Computed values

Formula & Space group & Case & Functional & Remark & Formation enthalpy [eV] \\
\hline
In4P3Sb & Pmm2 & neutral Sb vacancy, 32-atom cell, from the pure elements & HSE06 hybrid DFT & doubtful: it includes the strain energy of another functional's geometry & 2.20 \\
GaAl5N4P2 & P3m1 & neutral antisite aluminum on the phosphorus sublattice (Al_P) (next to 4 Al), 36-atom cell, from the pure elements & TM & doubtful: it includes the strain energy of another functional's geometry & 2.25 \\
CsNa2As & Pmmn & neutral As vacancy, 32-atom cell, from the pure elements & DFT (PBEsol) & - & 2.42 \\
In5AlAs4Sb2 & P1 & neutral As vacancy (site 4 of 4), 24-atom cell, from the pure elements & DFT-LDA & doubtful: it includes the strain energy of another functional's geometry & 2.77 \\
PtGaAl4 & Fddd & neutral platinum self-interstitial (Pt_i), 24-atom cell, from the pure elements & HSE06 hybrid DFT & doubtful: it includes the strain energy of another functional's geometry & -0.99 \\
K3TaSeTe3 & R3m & neutral antisite tellurium on the tantalum sublattice (Te_Ta), 32-atom cell, from the pure elements & vdW-DF-cx & doubtful: it includes the strain energy of another functional's geometry & 2.01 \\
LaSc3Zn4 & P4/mmm & neutral scandium vacancy defect (Vac_Sc) (site 3 of 3), 32-atom cell, from the pure elements & PET-OMat-S (machine-learned potential) & - & 2.03 \\
ScCoGa3 & Pm-3m & neutral cobalt vacancy defect (Vac_Co), 30-atom cell, from the pure elements & HSE06 hybrid DFT & doubtful: it includes the strain energy of another functional's geometry & 1.31 \\
Hf3PTe3 & P21/m & neutral tellurium self-interstitial (Te_i), 28-atom cell, from the pure elements & DFT (PBEsol) & - & 3.48 \\
Ge2C & I41/amd & neutral germanium self-interstitial (Ge_i), 30-atom cell, C-rich & DFT (PBEsol) & - & 1.49 \\
Ca3TlN & Pm-3m & neutral calcium self-interstitial (Ca_i), 40-atom cell, from the pure elements & r2SCAN meta-GGA & doubtful & 2.11 \\
Rb4MnBr6 & R-3c & neutral interstitial hydrogen (H_i), 44-atom cell, from the pure elements & DFT-LDA & doubtful: it includes the strain energy of another functional's geometry & 0.93 \\